{"compound": "rhombohedral Ca4PtO6 (calcium platinum oxide)", "space_group": "R-3c", "method": "r2SCAN shifted to the HSE06 gap", "refractive index at 589 nm (across c)": 2.08, "refractive index at 589 nm (along c)": 2.12}
{"compound": "tetragonal Cs2AmF8 (cesium americium fluoride)", "space_group": "I4/mmm", "method": "r2SCAN shifted to the HSE06 gap", "refractive index at 589 nm (across c)": 1.70, "refractive index at 589 nm (along c)": 1.72}
{"compound": "tetragonal Ag2(NH3)4SO4", "space_group": "P-421c", "method": "r2SCAN+rVV10 shifted to the HSE06 gap", "refractive index at 589 nm (across c)": 1.67, "refractive index at 589 nm (along c)": 1.79, "experimental value": "refractive index 1.6104 (single crystal, in the basal plane, 293 K), refractive index 1.6899 (single crystal, along c, 293 K)"}
{"compound": "triclinic C13H10O4", "space_group": "P-1", "method": "r2SCAN+rVV10 shifted to the HSE06 gap", "refractive index at 589 nm (at 42° from b)": 1.52, "refractive index at 589 nm (at 23° from a)": 1.91, "refractive index at 589 nm (at 42° from c)": 2.68}
{"compound": "triclinic C10H10ClCrNO3", "space_group": "P-1", "method": "r2SCAN+rVV10 shifted to the HSE06 gap", "refractive index at 589 nm (at 41° from b)": 1.69, "refractive index at 589 nm (at 38° from a)": 2.01, "refractive index at 589 nm (at 13° from c)": 2.22}
{"compound": "monoclinic NaTlInCl3 (sodium thallium indium chloride)", "space_group": "P21/m", "method": "r2SCAN+rVV10 shifted to the HSE06 gap", "refractive index at 589 nm (at 3° from c)": 1.79, "refractive index at 589 nm (nearly perpendicular to the bc plane)": 2.34, "refractive index at 589 nm (along b)": 2.52}
{"compound": "monoclinic C8H8F4I2N2", "space_group": "P21/c", "method": "r2SCAN+rVV10 shifted to the HSE06 gap", "refractive index at 589 nm (along b)": 1.60, "refractive index at 589 nm (at 55° from a)": 1.61, "refractive index at 589 nm (at 27° from c)": 1.95}
{"compound": "monoclinic C12H14AgF6N6Sb", "space_group": "C2/c", "method": "r2SCAN+rVV10 shifted to the HSE06 gap", "refractive index at 589 nm (at 26° from a)": 1.65, "refractive index at 589 nm (along b)": 1.85, "refractive index at 589 nm (at 43° from c)": 1.95}
{"compound": "AlPSe4", "space_group": "C2/c", "method": "r2SCAN+rVV10 shifted to the HSE06 gap", "refractive index at 589 nm (at 43° from c)": 2.38, "refractive index at 589 nm (at 17° from a)": 2.42, "refractive index at 589 nm (along b)": 2.64}
{"compound": "triclinic C8H7BF4O2Si", "space_group": "P-1", "method": "r2SCAN+rVV10 shifted to the HSE06 gap", "refractive index at 589 nm (at 24° from a)": 1.48, "refractive index at 589 nm (at 19° from b)": 1.74, "refractive index at 589 nm (at 17° from c)": 1.77}
{"compound": "RbSc(CO3)2", "space_group": "C2/c", "method": "r2SCAN shifted to the HSE06 gap", "refractive index at 589 nm (at 27° from c)": 1.59, "refractive index at 589 nm (along b)": 1.69, "refractive index at 589 nm (at 47° from a)": 1.73}
{"compound": "monoclinic Tl2HfI4Cl2", "space_group": "C2/m", "method": "r2SCAN+rVV10 shifted to the HSE06 gap", "refractive index at 589 nm (at 30° from a)": 2.35, "refractive index at 589 nm (along b)": 2.44, "refractive index at 589 nm (at 10° from c)": 2.46}
{"compound": "tetragonal Cs2GeCl4", "space_group": "I4/mmm", "method": "r2SCAN+rVV10 shifted to the HSE06 gap", "refractive index at 589 nm (across c)": 2.65, "refractive index at 589 nm (along c)": 1.91}
{"compound": "triclinic bismuth tantalate", "method": "r2SCAN shifted to the HSE06 gap", "refractive index at 589 nm (at 21° from b)": 2.32, "refractive index at 589 nm (at 9° from c)": 2.37, "refractive index at 589 nm (at 16° from a)": 2.40}
{"compound": "C7H7N3OS", "space_group": "P-1", "method": "r2SCAN+rVV10 shifted to the HSE06 gap", "refractive index at 589 nm (at 22° from b)": 1.55, "refractive index at 589 nm (nearly perpendicular to the ab plane)": 2.01, "refractive index at 589 nm (at 26° from a)": 2.12}
{"compound": "trigonal Sr2CaAs2 (strontium calcium arsenide)", "space_group": "P-3m1", "method": "r2SCAN+rVV10 shifted to the HSE06 gap", "refractive index at 589 nm (across c)": 3.80, "refractive index at 589 nm (along c)": 3.28}
{"compound": "monoclinic PbGa2Br8 (lead gallium bromide)", "space_group": "C2/m", "method": "r2SCAN+rVV10 shifted to the HSE06 gap", "refractive index at 589 nm (along b)": 1.91, "refractive index at 589 nm (at 23° from c)": 1.99, "refractive index at 589 nm (at 17° from a)": 2.02}
{"compound": "Tl2YBiS4", "space_group": "P2/m", "method": "r2SCAN shifted to the HSE06 gap + SOC", "refractive index at 589 nm (along b)": 3.70, "refractive index at 589 nm (nearly perpendicular to the bc plane)": 3.79, "refractive index at 589 nm (at 8° from c)": 3.91}
{"compound": "MnSb2Se4", "space_group": "C2/m", "method": "r2SCAN+rVV10 shifted to the HSE06 gap", "refractive index at 589 nm (at 5° from c)": 4.30, "refractive index at 589 nm (nearly perpendicular to the bc plane)": 4.75, "refractive index at 589 nm (along b)": 5.16}
{"compound": "monoclinic Na2Ca3PaTe6 (sodium calcium protactinium telluride)", "space_group": "C2/m", "method": "r2SCAN+rVV10 shifted to the HSE06 gap", "refractive index at 589 nm (along b)": 2.46, "refractive index at 589 nm (at 6° from a)": 2.47, "refractive index at 589 nm (nearly perpendicular to the ab plane)": 2.51}
{"compound": "orthorhombic CsSc(SeO3)2", "space_group": "Pnma", "method": "r2SCAN shifted to the HSE06 gap", "refractive index at 589 nm (along a)": 1.84, "refractive index at 589 nm (along b)": 1.87, "refractive index at 589 nm (along c)": 1.74}
{"compound": "monoclinic sodium tellurate dihydrate", "space_group": "C2/c", "method": "r2SCAN+rVV10 shifted to the HSE06 gap", "refractive index at 589 nm (along b)": 1.63, "refractive index at 589 nm (at 20° from a)": 1.64, "refractive index at 589 nm (at 15° from c)": 1.67}
{"compound": "hexagonal KPb2(CO3)2F", "space_group": "P63/mmc", "method": "r2SCAN shifted to the HSE06 gap + SOC", "refractive index at 589 nm (across c)": 2.04, "refractive index at 589 nm (along c)": 1.79}
{"compound": "rhombohedral Tl2Sn(BO3)2", "space_group": "R-3m", "method": "r2SCAN+rVV10 shifted to the HSE06 gap", "refractive index at 589 nm (across c)": 2.07, "refractive index at 589 nm (along c)": 1.96}
{"compound": "HgTlAt", "space_group": "P4/nmm", "method": "r2SCAN shifted to the HSE06 gap + SOC", "refractive index at 589 nm (across c)": 4.36, "refractive index at 589 nm (along c)": 4.53}
{"compound": "trigonal Sr2CaSb2 (strontium calcium antimonide)", "space_group": "P-3m1", "method": "r2SCAN+rVV10 shifted to the HSE06 gap", "refractive index at 589 nm (across c)": 3.56, "refractive index at 589 nm (along c)": 3.64}
{"compound": "Sr3GeO5", "space_group": "P4/ncc", "method": "r2SCAN shifted to the HSE06 gap", "refractive index at 589 nm (across c)": 1.80, "refractive index at 589 nm (along c)": 1.82}
{"compound": "Co3(P2O7)2", "space_group": "P-1", "method": "r2SCAN+U shifted to the HSE06 gap", "refractive index at 589 nm (at 36° from c)": 1.62, "refractive index at 589 nm (at 50° from b)": 1.85, "refractive index at 589 nm (at 50° from a)": 2.67}
{"compound": "monoclinic K2EuSiSe5", "space_group": "P21/c", "method": "r2SCAN+rVV10 shifted to the HSE06 gap", "refractive index at 589 nm (at 44° from c)": 2.44, "refractive index at 589 nm (along b)": 2.84, "refractive index at 589 nm (at 45° from a)": 3.07}
{"compound": "orthorhombic Cs5SbS4Br2", "space_group": "Amm2", "method": "r2SCAN+rVV10 shifted to the HSE06 gap", "refractive index at 589 nm (along a)": 1.85, "refractive index at 589 nm (along b)": 1.83, "refractive index at 589 nm (along c)": 1.84}
{"compound": "tetragonal LiCa2NS", "space_group": "P4/mmm", "method": "r2SCAN shifted to the HSE06 gap", "refractive index at 589 nm (across c)": 2.51, "refractive index at 589 nm (along c)": 2.21}
{"compound": "monoclinic cesium dihydrogen phosphate", "space_group": "P21/c", "method": "r2SCAN shifted to the HSE06 gap", "refractive index at 589 nm (along b)": 1.53, "refractive index at 589 nm (perpendicular to the ab plane)": 1.54, "refractive index at 589 nm (along a)": 1.55, "experimental value": "CsH2PO4 (P21/m): refractive index 1.524 (at 589 nm, greatest principal value, optical microscopy)"}